diamond cubic elemental silicon in Fd-3m, Si–In defect pair (Si_i–In_Si), charge 0, spin 1/2, about Cs symmetry, nucleus: Si with 5 Si at 2.33 to 2.56 Å, 2.56 Å from the atom with the most spin, mean of 2 alike by HSE06 hybrid DFT (remark: probably depends on the cell's size; the isotropic part lacks core polarization) -> eigenvalue of A(²⁹Si) closest to zero -31.8 MHz, ²⁹Si A-tensor principal component of second-largest magnitude -32.5 MHz, largest-magnitude principal value of the ²⁹Si hyperfine tensor -36.1 MHz
4H-SiC in P63mc, P on Si's site next to interstitial N, 4H polytype, charge +1, spin 1/2, on the quasi-cubic site of Si, about C1 symmetry, nucleus: Si with 1 N at 1.72 Å and 3 C at 1.84 to 1.91 Å, 2.53 Å from the atom with the most spin, mean of 2 alike by HSE06 hybrid DFT (remark: the isotropic part lacks core polarization) -> eigenvalue of A(²⁹Si) closest to zero -65.7 MHz, ²⁹Si A-tensor principal component of second-largest magnitude -66.5 MHz, largest-magnitude principal value of the ²⁹Si hyperfine tensor -81.4 MHz
β-Si3N4 in P63/m, Si on N's site next to interstitial O, charge 0, spin 1/2, on the N site with 3 Si at a mean 1.74 Å, about C1 symmetry, nucleus: Si with 4 N at 1.72 to 1.82 Å, 3.0 Å from the atom with the most spin by HSE06 hybrid DFT (remark: this charge is never the stable one; the isotropic part lacks core polarization) -> eigenvalue of A(²⁹Si) closest to zero -18.4 MHz, ²⁹Si A-tensor principal component of second-largest magnitude -18.9 MHz, largest-magnitude principal value of the ²⁹Si hyperfine tensor -20.6 MHz
quartz (silicon dioxide) in P3_221, Au at an interstitial site, charge +2, spin 1/2, about C2 symmetry, nucleus: Si with 4 O at 1.57 to 1.70 Å, 2.91 Å from the atom with the most spin, mean of 2 alike by HSE06 hybrid DFT (remark: the isotropic part lacks core polarization) -> eigenvalue of A(²⁹Si) closest to zero 3.43 MHz, ²⁹Si A-tensor principal component of second-largest magnitude 3.80 MHz, largest-magnitude principal value of the ²⁹Si hyperfine tensor 4.79 MHz